DFT-PBEsol predicts that monoclinic CuAg3Ga2Al2Te8 [C2] has an E_mix (ref. Cu2GaAlTe4 and Ag2GaAlTe4, both I-42m) of 3.191 meV/atom.
hybrid DFT (HSE06) predicts that CuAgGaAlTe4 [C2] has an E_mix (ref. Cu2GaAlTe4 and Ag2GaAlTe4, both I-42m) of 3.909 meV/atom.